Calculated properties

amorphous phase of In-Ga-Zn-O with 4:2:3 cation stoichiometry, In atom (bonded to 5 O; 3.87 Å from the defect) at an O vacancy holding one H (charge +1; as H on metal; the missing O was bonded to 2 In and 2 Zn; nearest metals Zn at 1.8 Å, Zn at 1.9 Å, In at 2.0 Å, In at 2.6 Å and In at 3.7 Å)
functional: LAK on r2SCAN geometries
remark: such values missed their lab check, which had only other elements; a learned potential made the glass
¹¹⁵In NQCC (C_Q): 217 MHz

amorphous InGaZnO$_{4}$ quenched at 3 K/ps, In atom (with a share of the trapped electrons; neighbours O at 2.10, 2.21, 2.22 and 2.24 Å; nearest metal In at 2.80 Å; 4.08 Å from the defect) at interstitial H (charge -1; as a hydroxyl; nearest metals Ga at 2.4 Å, Ga at 2.5 Å, Zn at 2.5 Å, Ga at 2.6 Å and In at 2.7 Å)
functional: HSE06 on r2SCAN geometries
remark: such values missed their lab check, which had only other elements; a learned potential made the glass; metals trap two of the electrons, and in HSE06 such forms are almost never as stable as charge +1; includes a lasting rearrangement of the glass; the sign means little, as η is near 1
¹¹⁵In NQCC (C_Q): -256 MHz
quadrupole asymmetry parameter η: 0.91

amorphous ternary oxide containing indium and gallium in a mole ratio of 2 to 1, In atom (bonded to 4 O; 2.48 Å from the defect) at an O vacancy holding two H (charge +2; as one H on metal and a hydroxyl; the missing O was bonded to 3 In and 1 Ga; nearest metals In at 2.1 Å, Ga at 2.1 Å, In at 2.4 Å, In at 2.6 Å and In at 3.3 Å)
functional: r2SCAN
remark: such values missed their lab check, which had only other elements; a learned potential made the glass
¹¹⁵In NQCC (C_Q): -213 MHz
quadrupole asymmetry parameter η: 0.07

amorphous ternary oxide containing indium and zinc in a mole ratio of 5 to 1, In atom (bonded to 6 O at 2.06 to 2.36 Å), defect-free, melt-quenched sample 1
functional: HSE06 on r2SCAN geometries
remark: such values missed their lab check, which had only other elements; a learned potential made the glass
¹¹⁵In NQCC (C_Q): -270 MHz

amorphous ternary oxide containing indium and zinc in a mole ratio of 1 to 3, In atom (bonded to 5 O; to 6 O without the defect; 2.61 Å from the defect) at an O vacancy holding one H (charge +1; as H on metal; the missing O was bonded to 2 In and 2 Zn; nearest metals Zn at 1.8 Å, Zn at 2.3 Å, In at 2.5 Å, In at 2.6 Å and Zn at 2.8 Å)
functional: HSE06 on r2SCAN geometries
remark: such values missed their lab check, which had only other elements; a learned potential made the glass
¹¹⁵In NQCC (C_Q): 366 MHz

amorphous In-Zn oxide (In:Zn = 1:1), In atom (bonded to 5 O; to 6 O without the defect; 2.73 Å from the defect) at an O vacancy (charge +2; the missing O was bonded to 3 In and 2 Zn; nearest metals In at 2.0 Å, In at 2.4 Å, Zn at 2.5 Å, Zn at 2.7 Å and In at 2.7 Å)
functional: HSE06 on r2SCAN geometries
remark: such values missed their lab check, which had only other elements; a learned potential made the glass
¹¹⁵In NQCC (C_Q): -226 MHz

amorphous phase of In-Ga-Zn-O with 2:1:1 cation stoichiometry, In atom (bonded to 5 O; 2.65 Å from the defect) at interstitial H (charge +1; as a hydroxyl; nearest metals In at 2.6 Å, In at 2.7 Å, In at 2.7 Å, Zn at 2.8 Å and Ga at 3.2 Å)
functional: r2SCAN
remark: such values missed their lab check, which had only other elements; a learned potential made the glass
¹¹⁵In NQCC (C_Q): -104 MHz
quadrupole asymmetry parameter η: 0.82

glassy In$_{2}$O$_{3}$, In atom (bonded to 6 O; 3.88 Å from the defect) at an O vacancy holding one H (charge -1; as H on metal; the missing O was bonded to 3 In; nearest metals In at 1.4 Å, In at 1.9 Å, In at 2.3 Å, In at 3.1 Å and In at 3.8 Å)
functional: HSE06 on r2SCAN geometries
remark: such values missed their lab check, which had only other elements; a learned potential made the glass; metals trap two of the electrons, and in HSE06 such forms are almost never as stable as charge +1; the sign means little, as η is near 1
¹¹⁵In NQCC (C_Q): -160 MHz

amorphous ternary oxide containing indium and zinc in a mole ratio of 2 to 1, In atom (bonded to 7 O; to 5 O without the defect; 2.31 Å from the defect) at interstitial H (charge -1; as a hydroxyl; nearest metals In at 2.3 Å, Zn at 2.3 Å, In at 2.4 Å, In at 2.5 Å and In at 2.9 Å)
functional: r2SCAN
remark: such values missed their lab check, which had only other elements; a learned potential made the glass; it may ionize in a larger cell; metals trap two of the electrons, and in HSE06 such forms are almost never as stable as charge +1; includes a lasting rearrangement of the glass
¹¹⁵In NQCC (C_Q): -292 MHz
quadrupole asymmetry parameter η: 0.73

amorphous phase of In-Ga-Zn-O with 3:1:2 cation stoichiometry, In atom (bonded to 6 O at 2.12 to 2.40 Å), defect-free, melt-quenched sample 7
functional: LAK on r2SCAN geometries
remark: such values missed their lab check, which had only other elements; a learned potential made the glass
¹¹⁵In NQCC (C_Q): 302 MHz

amorphous phase of In-Ga-Zn-O with 3:1:1 cation stoichiometry, In atom (bonded to 6 O at 2.13 to 2.26 Å), defect-free, melt-quenched sample 3
functional: r2SCAN with semicore states
remark: such values missed their lab check, which had only other elements; a learned potential made the glass
¹¹⁵In NQCC (C_Q): -192 MHz

amorphous phase of In-Ga-Zn-O with 10:1:1 cation stoichiometry, In atom (bonded to 6 O; 2.65 Å from the defect) at an O vacancy holding two H (charge +2; as one H on metal and a hydroxyl; the missing O was bonded to 4 In; nearest metals In at 2.1 Å, In at 2.2 Å, In at 2.3 Å, In at 2.3 Å and In at 3.4 Å)
functional: LAK on r2SCAN geometries
remark: such values missed their lab check, which had only other elements; a learned potential made the glass
¹¹⁵In NQCC (C_Q): 194 MHz

amorphous In-Ga-Zn oxide (In:Ga:Zn = 1:3:2), In atom (with a share of the trapped electrons; neighbours O at 2.14 and 2.43 Å; nearest metal Ga at 3.01 Å; 2.57 Å from the defect) at interstitial H (charge -1; as a hydroxyl; nearest metals Ga at 2.4 Å, Ga at 2.4 Å, In at 2.6 Å, In at 2.6 Å and Ga at 3.0 Å)
functional: r2SCAN
remark: such values missed their lab check, which had only other elements; a learned potential made the glass; it may ionize in a larger cell; metals trap two of the electrons, and in HSE06 such forms are almost never as stable as charge +1
¹¹⁵In NQCC (C_Q): -350 MHz
quadrupole asymmetry parameter η: 0.64

amorphous ternary oxide containing indium and gallium in a mole ratio of 1 to 1, In atom (bonded to 4 O; to 5 O without the defect; 2.72 Å from the defect) at an O vacancy (charge +2; the missing O was bonded to 2 In and 1 Ga; nearest metals In at 2.1 Å, In at 2.7 Å, Ga at 3.0 Å, Ga at 3.1 Å and Ga at 3.2 Å)
functional: LAK on r2SCAN geometries
remark: such values missed their lab check, which had only other elements; a learned potential made the glass; includes a lasting rearrangement of the glass; the sign means little, as η is near 1
¹¹⁵In NQCC (C_Q): -240 MHz